Simulation summary

We ran rev-vdW-DF2 on the band of the symmetric Rh-O stretch of O bonded to three Rh (2 modes per cell) at the reacting site after the step O2 → O* + O* (O2 dissociates at its O-O bond) on clean Rh(111) surface (1.0 nm² surface cell) (remark: the product may have lower forms) and found that its average bond length for the stretching mode is 1.994 Å. When an O atom (of a hydroxyl; neighbours Zn at 2.07 Å (which has 4 O), In at 2.12 Å (5 O); H at 0.974 Å; 0.97 Å from the defect) at interstitial H (charge +1; as a hydroxyl; nearest metals Zn at 2.4 Å, Zn at 2.5 Å, In at 2.6 Å, Ga at 2.6 Å and In at 2.7 Å) in a-InGaZnO (In:Ga:Zn = 1:3:2) (1 eV smearing, energy calibration from the experimental ZnO peak position) is calculated with LAK with a full core hole on r²SCAN geometries (remark: not checked against measurements; a learned potential made the glass), the σ_peak (O K-edge absorption, 1st of 2 peaks) is 1.40 Mb and the absolute height of the 2nd of 2 peaks in the oxygen K-edge absorption spectrum is 1.22 Mb.